{"formula": "solid Pd(C11H5F6N2)(acac) (C11H5F6N2 has SMILES FC(F)(F)c1cc(C(F)(F)F)c(-c2ccccn2)[n-]1)", "case": "P-1 phase, molecular solid, 2 formula units in each primitive cell", "xc": "rev-vdW-DF2", "average Pd-O bond distance [Å]": 1.988, "average Pd-N bond distance [Å]": 2.015, "shortest intermolecular carbon–hydrogen contact distance [Å]": 2.56, "shortest intermolecular fluorine–hydrogen contact distance [Å]": 2.44, "shortest nonbonded C...C distance between molecules [Å]": 3.42, "shortest nonbonded Pd...Pd distance between molecules [Å]": 3.53}